Simulation summary

When a native Al interstitial (Al_i) in sapphire (Al2O3) (net spin moment: 1 μB for charge 0, 0 μB for charge -1, metastable defect configuration for charge -1) is calculated with HSE06 + one-dimensional multiphonon theory (remark: a lower electronic state was found; such values missed their lab check badly, and real capture can be far faster), the direct multiphonon-emission cross section for conduction-band electron capture at 300 K, q = 0 is 7.6e-16 cm², the direct multiphonon-emission cross section for conduction-band electron capture at 150 K, q = 0 is 3.6e-16 cm², the direct multiphonon-emission cross section for conduction-band electron capture at 450 K, q = 0 is 1.4e-15 cm², the nonradiative electron capture coefficient at 300 K, direct multiphonon emission, for a center initially in charge state 0 is 1.4e-08 cm³/s and the thermal activation energy of σn near 300 K, electron capture at q = 0 is 0.04 eV.

We ran DD-r2SCAN + one-dimensional multiphonon theory with HSE06 coupling on B on C's site next to a vacancy of Si in 4H-SiC (P63mc) (on the hexagonal site of Si and the quasi-cubic site of C, net spin 0 μB at charge +3 and 1 μB at charge +2) (remark: it has rearranged away from the named sites; the spin is unsure; may be a broken-symmetry spin state; one charge is never the lowest (negative U); the repulsion is overstated; such values missed their lab check badly, and real capture can be far faster) and found that its σp (direct multiphonon, 300 K, q = +2) is 7.6e-21 cm².

When the complex formed by an In substitutional and a Ga substitutional (In_Si–Ga_Si) in c-Si (total magnetic moment 0 μB for q = 0 and 1 μB for q = -1) is calculated with HISS + one-dimensional multiphonon theory with HSE06 coupling (remark: from an extrapolated curve; such values missed their lab check badly, and real capture can be far faster), the direct multiphonon-emission cross section for conduction-band electron capture at 300 K, q = 0 is 5.7e-17 cm².

When Mg on Ga's site next to a vacancy of Ga in wurtzite GaN (P63mc) (net spin 0 μB at charge 0 and 1 μB at charge -1, in a metastable form at charge -1) is calculated with HISS + one-dimensional multiphonon theory with HSE06 coupling (remark: from an extrapolated curve; other routes probably dominate; such values missed their lab check badly, and real capture can be far faster), the σp (direct multiphonon, 300 K, q = -1) is 1e-18 cm².